Formula; Space group; System; Method; Remark; Result
triclinic Ba2NiTe4O10Cl2; P-1; neutral Cl vacancy (V_{Cl}), 38-atom cell; r2SCAN+rVV10; -; "total spin moment per cell 3 μ_B; maximum spin magnetic moment on a single atom 1.652 μ_B"
trigonal CsGeBiBr6; P312; -; DFT-PBEsol; -; "polycrystalline shear modulus in the Voigt-Reuss-Hill approximation 3.57 GPa; E_VRH 9.70 GPa; elastic constant C11 20.08 GPa; elastic constant C12 12.38 GPa"
orthorhombic WRu6Al5; Cmmm; -; DFT-PBEsol; -; volume per atom 13.4 A^3/atom
Ta4CoP; P4/mcc; C substituting for P, 1 in 4; DFT-r2SCAN; -; N(E) within ~0.4 eV of EF 0.688 states/eV per atom
Cu2SnCl6; -; neutral Cu vacancy (V_{Cu}) in a sheet, 36-atom cell; DFT-r2SCAN; doubtful; work function 6.13 eV
Cu3Au-type VIr3; -; Ru replacing Ir (Ru_{Ir}), 1 in 24; DFT-PBEsol; -; energy of substitution 0.36 eV
orthorhombic CdSe; Pmmn; (100) slab, 10.8 Å film; Stillinger-Weber (force field); -; surface energy per unit area 0.61 J/m²
orthorhombic Hf2Cu2GeSiBiSb; I212121; -; MS-PBEl; -; N(E) within ~0.4 eV of EF 0.273 states/eV per atom
monoclinic ordered Sn0.5Ge0.5S0.5Se0.5; P21/m; atomically thin sheet, 1 layer; SevenNet-l3i5 (machine-learned potential); doubtful: it includes the strain energy of another functional's geometry; ΔEf -0.31 eV atom⁻¹
rhombohedral Ti2Mo5; R-3m; (0001) slab, 12.7 Å film; DFT-HSE06; doubtful: it includes the strain energy of another functional's geometry; surface energy per unit area 3.46 J/m²
orthorhombic MnCr2WO8; Cmmm; -; DFT-PBEsol; not the ground state; "N(E) within ~0.4 eV of EF 0.438 states/eV per atom; spin polarization around the Fermi energy 44.99 %; maximum spin magnetic moment on a single atom 2.773 μ_B"
monoclinic Ta2NbMo8; C2/m; (100) slab, 7.8 Å film; r2SCAN+SOC; -; work function 4.10 eV
orthorhombic Ca5Ag2Al; Fmmm; neutral Ag antisite on the Al site (Ag_{Al}), 32-atom cell; r2SCAN+SOC; -; N(E) within ~0.4 eV of EF 0.629 states/eV per atom
tetragonal MgBeSn2As4; I-4; -; MACE-MPA-0 (machine-learned potential); -; lowest optical-branch frequency at the BZ center (negative for an imaginary mode) 71.35 cm^-1
monoclinic Cu2HgSiSSe3; Cm; (010) slab, 8.0 Å film; DFT-r2SCAN; -; calculated minimum vertical band gap 1.402 eV
AlB2-type VB2; P6/mmm; Cr substituting for V, 1 in 8; MS-B86bl; -; N(E) within ~0.4 eV of EF 0.384 states/eV per atom
monoclinic AgMnO2; C2/m; (010) slab, 8.6 Å film; DFT-HSE06; not the ground state; "mean nearest-neighbor separation 1.961 Å; distance between the top and bottom atomic planes of the slab 7.283 Å; shortest nearest-neighbor distance 1.888 Å"
cubic TiRh7; Fm-3m; -; DFT (LDA); -; N(E) within ~0.4 eV of EF 1.012 states/eV per atom
tetragonal BaMgAg2In; I-4m2; Cs replacing Ba (Cs_{Ba}), 1 in 5; r2SCAN+SOC; -; N(E) within ~0.4 eV of EF 0.529 states/eV per atom
rhombohedral ordered Mg0.2Cd0.4Zn0.4Se; R3m; neutral Se vacancy (V_{Se}) (next to 1 Cd and 3 Mg), 40-atom cell, from the pure elements; r2SCAN+D3(BJ); -; formation enthalpy 3.80 eV
monoclinic YLuGe2O7; C2; -; rSCAN; -; reciprocal of the direction-averaged inverse hole effective mass 2.258 m_0
hexagonal Na3Sr3Sb2Bi; P-62m; -; DFT-r2SCAN; -; calculated minimum vertical band gap 1.190 eV
orthorhombic ordered V2Mo0.5W0.5Ni; Cmmm; -; r2SCAN+rVV10; -; calculated bandgap 0.00 eV
rhombohedral Y8CP3S4; R-3m; Bi replacing Y (Bi_{Y}) (next to 1 C, 2 P and 3 S), 1 in 16; MACE-MPA-0 (machine-learned potential); -; energy of substitution 3.52 eV